DFT results

1. Ge, F interstitial defect next to a substitutional Sn impurity, at the measured lattice, charge +1, C1 but nearly Cs symmetry, local vibrational mode: the 2nd highest of 2: DFT (r2SCAN) harmonic vibrational frequency 310 cm-1, ω_harm (64-site cell, 1 k-point) 310 cm-1
2. α-cristobalite SiO2(101) with a single-silanol density of 4.9 nm⁻², band of the C-C stretch of CH3 bonded to C (mixed with the rock of CH3 bonded to C; skeletal bend at C bonded to three C and N; the highest in wavenumber of 3 such; 4 modes per cell) at the reacting site after the step O-H* + Mo(NtBu)2(NMe2)2 → O-Mo(NtBu)2(NMe2)* + HNMe2, 1.6 nm² supercell: DFT-PBEsol (remark: such values missed their lab check in r2SCAN+rVV10; the product may have lower forms) intensity-weighted harmonic frequency ΣI_iω_i/ΣI_i 1197 cm-1
3. InGaZnO4 (P2/m), Al on Ga's site next to a vacancy of Ga, Ga and Zn ordered in rows, charge -3, C1 symmetry, local vibrational mode: the 2nd highest of 2 found about its light atoms, mostly of atoms other than the defect's Al: HSE06 at r2SCAN's lattice (remark: its lab check passed, but had no case like this; may lie within the host's longitudinal optical band) harmonic vibrational frequency 721 cm-1
4. β-Si3N4(0001) surface terminated with 6.0 OH and 6.0 NH per nm², band of the antisymmetric Si-N stretch of NH bonded to two Si (mixed with the Si-O stretch of OH bonded to Si; bend of OH bonded to Si; 11 modes per cell), 1.5 nm² supercell: r2SCAN+rVV10 (remark: such values missed their lab check in r2SCAN+rVV10) intensity-weighted harmonic frequency ΣI_iω_i/ΣI_i 943 cm-1, ω_harm (D in place of H) 729 cm-1
5. Si(100)-(2×1):H with one H bonded to each Si of every dimer, band of the antisymmetric Si-O stretch of O bonded to C and Si (mixed with the O-C stretch of CH3 bonded to O; one mode per cell) at the reacting site after the step Si-H* + SiPh(OMe)3 → Si-SiPh(OMe)2* + MeOH, 1.2 nm² supercell: rev-vdW-DF2 (remark: the product may have lower forms) harmonic frequency 777 cm-1
6. pristine Ru(0001), band of the Si-C stretch of CH3 bonded to Si (mixed with the rock of CH3 bonded to Si; the higher in wavenumber of 2 such; one mode per cell) at the reacting site after the step SiMe3* → SiMe2* + Me* (earlier: SiMe3(NMe2) dissociates at its bond to NMe2), 1.0 nm² supercell: DFT-PBEsol (remark: such values missed their lab check in r2SCAN+rVV10; the product may have lower forms) harmonic frequency 637 cm-1
7. hydroxylated monoclinic HfO2(-111) with terminal and bridging OH densities of 2.3 and 2.3 nm⁻² respectively, band of the Ta-Cl stretch of Cl bonded to Ta (one mode per cell) at the reacting site after the step O-H* + TaCl5 → O-TaCl4* + HCl, 1.3 nm² supercell: rev-vdW-DF2 (remark: such values missed their lab check in r2SCAN+rVV10; the product may have lower forms) harmonic frequency 364 cm-1
8. wurtzite GaN (P63mc), Be on Ga's site next to Mn on Ga's site, charge +1, Cs symmetry, local vibrational mode: the 3rd highest of 3 found about its light atoms, in a phonon gap: HSE06 at r2SCAN's lattice (remark: its lab check passed, but had no case like this) harmonic vibrational frequency 430 cm-1